- SrCd2O3 [Immm]: HSE03 calculated energy band gap 1.09 eV
- Cs2HfCl4Br2 [C2/m]: HSE calculated energy band gap 5.04 eV
- In4AlBi5 [I-4]: r2SCAN+D3(BJ)-ATM calculated energy band gap 0.00 eV
- anti-NiAs-type NbN, uniaxially strained by -1.6% along [0001]: HSE12 calculated energy band gap 0.00 eV; vs expt.: unstrained NbN (phase not stated): band gap 0 eV (a metal, no gap)
- CaLaZnTaO6 [Cm]: HSE calculated energy band gap 5.53 eV
- CuScO2 [Pna21]: HSE calculated energy band gap 2.69 eV; vs expt.: CuScO2 (phase not stated): band gap 3.5 eV
- HfIr2Cu [I4/mmm], at the lattice parameters of TaIr2Cu: DFT-LDA calculated energy band gap 0.00 eV
- In7P2As2Sb3 [R3m], +2.4% axial strain along [0001] at fixed cross-section: BEEF-vdW calculated energy band gap 0.00 eV
- ZrRhBi [F-43m], -1% biaxial strain in the (001) plane: HSE calculated energy band gap 1.34 eV
- C15 Laves phase BaPd2 [Fd-3m]: GGA-PBEsol calculated energy band gap 0.00 eV
- HfTaNbIr [F-43m]: rSCAN calculated energy band gap 0.00 eV
- Li3SbS4 [P-43m]: HISS calculated energy band gap 2.77 eV
- Ca3HfZr2Sb6 [Cm]: HSE calculated energy band gap 0.00 eV
- In2Ga2AlSb5 [I-4m2]: SCAN0 calculated energy band gap 1.16 eV
- ordered Si0.375Ge0.625 [R3m]: optB86b-vdW calculated energy band gap 0.43 eV
- ordered MgAs0.5P3.5 [P1], (001) in-plane biaxial strain of +2%: HSE calculated energy band gap 1.14 eV
- Cu2GaZn3 [P-4m2]: vdW-DF2 calculated energy band gap 0.00 eV
- BaCN2 [R-3m], (0001) in-plane biaxial strain of -1%: LC-ωPBE calculated energy band gap 9.29 eV
- Sc2Rh4Cu2B [I4/mmm]: HSE calculated energy band gap 0.00 eV
- SeO2 [Pmc21]: HSE06+D3 calculated energy band gap 5.19 eV
- CaF2 [Fm-3m], +3.38% shear strain between [001] and [110]: GGA-PBEsol calculated energy band gap 7.25 eV; vs expt.: unstrained CaF2 (fluorite, Fm-3m): band gap 12.0 eV
- RbNa2AgSO [Pmn21]: r2SCAN+D3(BJ) calculated energy band gap 2.10 eV
- SrAg5 [F-43m], at a pressure of 1 GPa: HISS calculated energy band gap 0.00 eV
- PtSnS [Pca21]: SCAN calculated energy band gap 0.82 eV